First-principles data

[LAK on r²SCAN geometries] Ga₂O₃ in the amorphous state, O atom (bonded to 3 Ga; 3.43 Å from the defect) at interstitial H (charge +1; as a hydroxyl; nearest metals Ga at 2.3 Å, Ga at 2.6 Å, Ga at 2.7 Å, Ga at 2.8 Å and Ga at 2.9 Å) (remark: such values missed their lab check; a learned potential made the glass; includes a lasting rearrangement of the glass): quadrupole coupling C_Q of ¹⁷O = 5.30 MHz
[r²SCAN+rVV10] polar Pca2₁ ZrO₂ containing Ca on 3.12% of cation sites together with compensating O-site vacancies on 1.56% of O sites, (111) film at 0% biaxial strain, one quasi-random Zr31CaO63 cell, single domain, axis 1 the long one and 3 along the polarization as counted from fluorite (remark: not checked against measurements): piezoelectric constant e33 = -1.49 C/m², piezoelectric constant e31 = -1.34 C/m², piezoelectric constant e32 = -1.85 C/m², piezoelectric constant e15 = -0.20 C/m², piezoelectric constant e24 = 0.69 C/m²
[DD-PBE0] oxygen interstitial (O_i) in a-InGaZnO₄ quenched at a rate of 3 K/ps, at a site where it rests at charge 0 as a peroxide ion, with O bonded to Ga at 1.98 Å, In at 2.39 Å, In at 2.48 Å, and O bonded to Zn at 2.09 Å, Zn at 2.12 Å, Ga at 2.13 Å, Fermi level at the conduction band minimum, against ½O2 (remark: a learned potential made the glass; not checked against measurements, and a related check on crystals missed; one site in one model): formation energy (charge 0) = 0.88 eV
[DD-RSH-CAM] rhombohedral BaO₃Ti, As-on-Ti substitution (remark: this method missed its lab check): highest stable charge = 1 e, lowest stable charge = -1 e
[r2SCAN] a-InGaO (In:Ga = 2:1), O atom (neighbours Ga at 1.94 Å (which has 5 O), In at 2.01 Å (5 O), In at 2.06 Å (4 O); 3.83 Å from the defect) at interstitial H (charge -1; as H on metal; nearest metals In at 1.9 Å, In at 1.9 Å, In at 2.8 Å, In at 3.0 Å and In at 3.3 Å) (remark: such values missed their lab check; a learned potential made the glass; usually not the lowest form at this charge; includes a lasting rearrangement of the glass): quadrupole coupling C_Q of ¹⁷O = 4.59 MHz, field-gradient asymmetry η = 0.64
[harmonic transition-state theory on r²SCAN+rVV10//rev-vdW-DF2] Al(CH₃)₃F* + TiF₃* ⟶ Al(CH₃)₂F* + Ti(CH₃)F₃* step at the Al-terminated γ-TiAl (110) slab (remark: the same calculation in rev-vdW-DF2 missed its lab check on barriers; the energy of spin polarization is rev-vdW-DF2's; a lower minimum lies just before the saddle; the slab's lower magnetic state isn't used): log10 of the forward rate constant in s⁻¹ (200 °C, per site at unit coverages) = 7.8, log10 of the forward rate constant in s⁻¹ (300 °C, per site at unit coverages) = 8.7, log10 of the forward rate constant in s⁻¹ (400 °C, per site at unit coverages) = 9.3
[HSE06 ΔSCF on r²SCAN+rVV10 geometries] Si(111), with one H on each top Si atom, surface Si atom (bonded to 3 Si, and to O of the adsorbate; 0.6 Å below the adsorbate-free surface's top heavy atom) beside reacted N2O (split into N2 (with no bond to the surface) and O (on Si)), coverage 0.87 per nm² (remark: other products may be lower): core-level Si 2p3/2 binding energy (from the vacuum level of the adsorbate-free surface, calibrated to one measured line) = 104.79 eV, core-level Si 2p3/2 binding-energy shift (relative to the substrate's own line) = 0.73 eV
[r²SCAN + Boltzmann transport] Au₂Y [I4/mmm] (remark: this method missed its lab check): phonon-limited resistivity at 373 K (along a) = 15.4 μΩ cm, phonon-limited resistivity at 373 K (along c) = 11.4 μΩ cm, phonon-limited resistivity at 373 K (averaged over directions) = 13.8 μΩ cm
[r2SCAN] InAs [F-43m], antiphase boundary on (110), after sliding sideways from the ideal structure, under 3% tensile strain along the plane's normal, counting the work against that constant stress: expansion normal to the fault = 0.054 Å
[HSE06] 2H-WS2 [P63/mmc], Cl on S's site (remark: this method missed its lab check): transition level above valence band (+1/0) = 1.05 eV, transition level below conduction band (+1/0) = 0.54 eV
[PBEsol] t-Hf₀.₅Zr₀.₅O₂:Al (P42/nmc) with 12.5% Al on the cation sublattice and 3.12% charge-compensating V_O on the O sublattice, clamped to the polar phase's (111) plane at +2% biaxial strain, in its own lowest orientation, one quasi-random Hf14Zr14Al4O62 cell (remark: not checked against measurements; the tetragonal cell is distorted, and is tetragonal only on average): shortest edge of the pseudocubic cell = 5.051 Å, middle edge of the pseudocubic cell = 5.065 Å, longest edge of the pseudocubic cell = 5.201 Å
[harmonic transition-state theory on optB88-vdW//rev-vdW-DF2] ZnF* → Zn* + F* on Rh(111) (remark: the same calculation in rev-vdW-DF2 missed its lab check on barriers): log10 of the forward rate constant in s⁻¹ (200 °C) = 5.1, log10 of the forward rate constant in s⁻¹ (300 °C) = 6.3, log10 of the forward rate constant in s⁻¹ (400 °C) = 7.2, log10 of the backward rate constant in s⁻¹ (300 °C, per site at unit coverages) = 12.0